Calculated properties

- substitutional Ag on the Al site at the Σ3 (112)[1-10] symmetric tilt grain boundary of CsCl-type RuAl, one solute atom per 0.87 nm²: DFT (PBEsol) (remark: not checked against measurements; a lower, rearranged form isn't counted) solute binding energy at the most stable site relative to a substitutional site in bulk RuAl, negative if bound -0.58 eV